Ti2Ru3Ga (P-3m1); r²SCAN; 400–700 nm absorption cross section per volume of a sphere in water in the small-particle limit 6.4 μm²/μm³; 700–1350 nm absorption cross section per volume of a sphere in water in the small-particle limit 3.4 μm²/μm³
ScZr2Zn (P4mm); r²SCAN; 400–700 nm absorption cross section per volume of a sphere in water in the small-particle limit 16 μm²/μm³; 700–1350 nm absorption cross section per volume of a sphere in water in the small-particle limit 5.3 μm²/μm³
CaLaRh2Al4 (Amm2); r²SCAN; 400–700 nm absorption cross section per volume of a sphere in water in the small-particle limit 20 μm²/μm³; 700–1350 nm absorption cross section per volume of a sphere in water in the small-particle limit 6.1 μm²/μm³
tetragonal Ga2AuNb (P4/mmm, No. 123); r²SCAN; 400–700 nm absorption cross section per volume of a sphere in water in the small-particle limit 11 μm²/μm³; 700–1350 nm absorption cross section per volume of a sphere in water in the small-particle limit 6.9 μm²/μm³
orthorhombic RuSc3 (Pnma, No. 62); r²SCAN; 400–700 nm absorption cross section per volume of a sphere in water in the small-particle limit 14 μm²/μm³; 700–1350 nm absorption cross section per volume of a sphere in water in the small-particle limit 5.5 μm²/μm³
monoclinic Sn2In3Sr2 (C2/m, No. 12); r²SCAN; 400–700 nm absorption cross section per volume of a sphere in water in the small-particle limit 17 μm²/μm³; 700–1350 nm absorption cross section per volume of a sphere in water in the small-particle limit 4.8 μm²/μm³
orthorhombic AlTiGe (Cmcm, No. 63); r²SCAN; 400–700 nm absorption cross section per volume of a sphere in water in the small-particle limit 11 μm²/μm³; 700–1350 nm absorption cross section per volume of a sphere in water in the small-particle limit 4.5 μm²/μm³
tetragonal AgMgCa2N (P4/mmm, No. 123); r²SCAN; 400–700 nm absorption cross section per volume of a sphere in water in the small-particle limit 21 μm²/μm³; 700–1350 nm absorption cross section per volume of a sphere in water in the small-particle limit 23 μm²/μm³
rhombohedral GaIn2Ca4 (R-3m, No. 166); r²SCAN; 400–700 nm absorption cross section per volume of a sphere in water in the small-particle limit 30 μm²/μm³; 700–1350 nm absorption cross section per volume of a sphere in water in the small-particle limit 5.2 μm²/μm³
trigonal La3Te2S (P-3m1, No. 164); r²SCAN+rVV10; 400–700 nm absorption cross section per volume of a sphere in water in the small-particle limit 22 μm²/μm³; 700–1350 nm absorption cross section per volume of a sphere in water in the small-particle limit 21 μm²/μm³
cubic InIrRhMg (F-43m, No. 216); r²SCAN; 400–700 nm absorption cross section per volume of a sphere in water in the small-particle limit 20 μm²/μm³; 700–1350 nm absorption cross section per volume of a sphere in water in the small-particle limit 6.8 μm²/μm³
CaYCu4 (Immm); r²SCAN; 400–700 nm absorption cross section per volume of a sphere in water in the small-particle limit 25 μm²/μm³; 700–1350 nm absorption cross section per volume of a sphere in water in the small-particle limit 5.0 μm²/μm³
Ca8Pd2Au3 (Cmmm); r²SCAN; 400–700 nm absorption cross section per volume of a sphere in water in the small-particle limit 49 μm²/μm³; 700–1350 nm absorption cross section per volume of a sphere in water in the small-particle limit 4.8 μm²/μm³
Ra2CeIrO6 (Fm-3m); r²SCAN; 400–700 nm absorption cross section per volume of a sphere in water in the small-particle limit 8.1 μm²/μm³; 700–1350 nm absorption cross section per volume of a sphere in water in the small-particle limit 4.6 μm²/μm³
Tl2AgAuTe2 (P-6m2); r²SCAN+rVV10; 400–700 nm absorption cross section per volume of a sphere in water in the small-particle limit 7.3 μm²/μm³; 700–1350 nm absorption cross section per volume of a sphere in water in the small-particle limit 1.7 μm²/μm³
tetragonal CuNiZr (I4mm, No. 107); r²SCAN; 400–700 nm absorption cross section per volume of a sphere in water in the small-particle limit 8.7 μm²/μm³; 700–1350 nm absorption cross section per volume of a sphere in water in the small-particle limit 5.4 μm²/μm³
YbPt2Si2 (I4/mmm); r²SCAN; 400–700 nm absorption cross section per volume of a sphere in water in the small-particle limit 28 μm²/μm³; 700–1350 nm absorption cross section per volume of a sphere in water in the small-particle limit 5.1 μm²/μm³
rhombohedral Al3Pd4Hf (R-3m, No. 166); r²SCAN; 400–700 nm absorption cross section per volume of a sphere in water in the small-particle limit 21 μm²/μm³; 700–1350 nm absorption cross section per volume of a sphere in water in the small-particle limit 7.5 μm²/μm³
tetragonal Zn2CuRh (I4/mmm, No. 139); r²SCAN; 400–700 nm absorption cross section per volume of a sphere in water in the small-particle limit 23 μm²/μm³; 700–1350 nm absorption cross section per volume of a sphere in water in the small-particle limit 5.4 μm²/μm³
rhombohedral SnRu2NiSc4 (R-3m, No. 166); r²SCAN; 400–700 nm absorption cross section per volume of a sphere in water in the small-particle limit 14 μm²/μm³; 700–1350 nm absorption cross section per volume of a sphere in water in the small-particle limit 7.3 μm²/μm³
trigonal Al2Ti8C3N3 (P-3m1, No. 164); r²SCAN; 400–700 nm absorption cross section per volume of a sphere in water in the small-particle limit 15 μm²/μm³; 700–1350 nm absorption cross section per volume of a sphere in water in the small-particle limit 4.5 μm²/μm³
tetragonal Al6PdSr (P4/mmm, No. 123); r²SCAN; 400–700 nm absorption cross section per volume of a sphere in water in the small-particle limit 13 μm²/μm³; 700–1350 nm absorption cross section per volume of a sphere in water in the small-particle limit 6.1 μm²/μm³
orthorhombic CuMg4Ba (Pmma, No. 51); r²SCAN; 400–700 nm absorption cross section per volume of a sphere in water in the small-particle limit 19 μm²/μm³; 700–1350 nm absorption cross section per volume of a sphere in water in the small-particle limit 4.6 μm²/μm³
cubic Mn2WHf (Fm-3m, No. 225); r²SCAN; 400–700 nm absorption cross section per volume of a sphere in water in the small-particle limit 6.6 μm²/μm³; 700–1350 nm absorption cross section per volume of a sphere in water in the small-particle limit 2.3 μm²/μm³
tetragonal Ni3MgCa2As4 (P-4m2, No. 115); r²SCAN; 400–700 nm absorption cross section per volume of a sphere in water in the small-particle limit 18 μm²/μm³; 700–1350 nm absorption cross section per volume of a sphere in water in the small-particle limit 11 μm²/μm³
tetragonal In4Ag8Ca (I4/mmm, No. 139); r²SCAN; 400–700 nm absorption cross section per volume of a sphere in water in the small-particle limit 18 μm²/μm³; 700–1350 nm absorption cross section per volume of a sphere in water in the small-particle limit 3.3 μm²/μm³
orthorhombic RhSc2Y (Immm, No. 71); r²SCAN; 400–700 nm absorption cross section per volume of a sphere in water in the small-particle limit 21 μm²/μm³; 700–1350 nm absorption cross section per volume of a sphere in water in the small-particle limit 6.7 μm²/μm³
Ca3AuGa3Ge2 (P-62m); r²SCAN; 400–700 nm absorption cross section per volume of a sphere in water in the small-particle limit 13 μm²/μm³; 700–1350 nm absorption cross section per volume of a sphere in water in the small-particle limit 3.0 μm²/μm³
Fe3Co3Ge2 (Pmmm); r²SCAN; 400–700 nm absorption cross section per volume of a sphere in water in the small-particle limit 14 μm²/μm³; 700–1350 nm absorption cross section per volume of a sphere in water in the small-particle limit 4.9 μm²/μm³
orthorhombic ZnY2Se (Cmcm, No. 63); r²SCAN; 400–700 nm absorption cross section per volume of a sphere in water in the small-particle limit 32 μm²/μm³; 700–1350 nm absorption cross section per volume of a sphere in water in the small-particle limit 7.4 μm²/μm³
tetragonal Fe2MnV (P4/mmm, No. 123); r²SCAN; 400–700 nm absorption cross section per volume of a sphere in water in the small-particle limit 11 μm²/μm³; 700–1350 nm absorption cross section per volume of a sphere in water in the small-particle limit 4.2 μm²/μm³
CaRu2Ga2C (P4/mmm); r²SCAN; 400–700 nm absorption cross section per volume of a sphere in water in the small-particle limit 17 μm²/μm³; 700–1350 nm absorption cross section per volume of a sphere in water in the small-particle limit 5.4 μm²/μm³